DFT results

Formula & Case & Functional & Remark & Result \\
\hline
SiO$_{2}$(101) (α-cristobalite, 4.9 single silanols/nm²) & loss peak (mostly the O-H stretch of hydrogen-bonded OH bonded to Hf) in the infrared difference spectrum (after less before, reacting groups only, field normal to the surface, 20 cm-1 line width) of the step O-Hf(C5H5)(OH)2* + H2O → O-Hf(OH)3* + CpH (earlier: HfCp(NMe2)3 binds at O-H and loses NMe2 as HNMe2, then H2O replaces the grafted group's NMe2 with OH, releasing HNMe2 (twice)), 1.6 nm² cell & r²SCAN+rVV10 & not checked against measurements; the product may have lower forms & per-cell reduction in infrared intensity I$_{IR}$, from peak height as a single-line equivalent 85 km/mol \\
hydrolytic cleavage of the yttrium–oxygen bond of the Y$_{2}$O$_{3}$ model compound Y(OH)$_{2}$(H$_{2}$O)-OY(OH)$_{2}$(H$_{2}$O) by H2O in an aqueous medium & 3 further explicit waters, in pure water, hydrolysis & PBE0-D3(BJ)/SMD//B3LYP-D4 & this method missed its lab check; includes the metal's uptake of water; the metal may hold too few waters; forms with a further bridge, which can be much lower, were left out & ΔG of the reactant complex vs. separated reactants (25 °C) -58.1 kJ mol⁻¹; ΔG$_{TS}$ relative to the free reactants for Y–O bond scission at 25 °C -23.1 kJ mol⁻¹; G(product complex) − G(separated reactants) at 25 °C -32.8 kJ mol⁻¹ \\
cleavage of the Si–Si bond in the Si cluster model SiF$_{3}$-SiH$_{2}$SiH$_{3}$ by HF in water & 3 further explicit waters, etchant at 1 mol/L, associative path & PBE0-D3(BJ)/SMD//B3LYP-D4 & this method missed its lab check; B3LYP-D4 and ωB97M-V disagree, so the saddle may be misplaced & largest free energy barrier at 25 °C measured from the reactants or any preceding minimum 94.8 kJ mol⁻¹; log10 of the pseudo-first-order Eyring rate constant per bond in s⁻¹ at 25 °C and 1 mol/L etchant -3.8 \\
Ni(C2H5)Cl adsorbed on Al-terminated Ni2Al3(10-11) & - & rev-vdW-DF2 & - & closest Ni(ads)–Al(surf) contact 2.34 Å; closest C(ads)–Al(surf) contact 2.08 Å; closest Cl(ads)–Al(surf) contact 2.33 Å; Ni-C bond length of the adsorbed species 2.30 Å; maximum C-H bond length within the adsorbate 1.13 Å; C-C bond length of the adsorbed species 1.53 Å \\